Crystal & Space group & Method & Minimum principal-axis plasma energy ħω_p,min [eV] & Solar absorptance αs (flat surface) [%] & Localized surface plasmon resonance quality factor −ε1/ε2 at 633 nm & Optical reflectivity at a wavelength of 633 nm [%] & Visible light transmittance of a film 10 nm thick [%] \\
\hline
B2 YRh & Pm-3m & r²SCAN & 4.71 & 40 & 0.55 & 55 & 48 \\